Crystal, Space group, Case, Functional, Remark, Principal component of A(¹⁷⁷Hf) with the smallest absolute value [MHz], ¹⁷⁷Hf principal hyperfine coupling constant (middle by magnitude) [MHz], Hafnium-177 hyperfine interaction tensor eigenvalue farthest from zero [MHz]
ferroelectric orthorhombic HfO₂, -, "N–H complex (N_O–Hᵢ), charge +1, spin 1/2, on the O site with 3 Hf at a mean 2.10 Å, about C1 symmetry, nucleus: Hf with 6 O at 2.02 to 2.21 Å and 1 N at 2.49 Å, 2.49 Å from the atom with the most spin", hybrid DFT (HSE06), this charge is never the stable one; the electron may be partly the host's own; the isotropic part lacks core polarization, 2.86, 2.99, 25.4
ordered Hf₀.₅Zr₀.₅O₂, Pc, "N–N complex (NO–NO), polar orthorhombic phase, Hf and Zr in alternate (001) planes, charge -1, spin 1/2, on the O site with 2 Hf and 1 Zr at a mean 2.11 Å and the O site with 2 Hf and 2 Zr at a mean 2.19 Å, about C1 symmetry, nucleus: Hf with 1 N at 2.10 Å and 6 O at 2.11 to 2.25 Å, 2.1 Å from the atom with the most spin", hybrid DFT (HSE06), this charge is never the stable one; the isotropic part lacks core polarization, -24.5, -26.4, -27.0